{"compound": "baddeleyite-type HfO₂", "system": "C-C pair (C_O–C_O), charge -1, spin 1/2, on the O site with 4 Hf at a mean 2.20 Å and the O site with 3 Hf at a mean 2.08 Å, about C1 symmetry, nucleus: Hf with 6 O at 2.10 to 2.20 Å and 1 C at 2.35 Å, 2.93 Å from the atom with the most spin", "method": "r²SCAN on HSE06 geometries", "Voronoi spin population of the atom [electrons]": 0.060}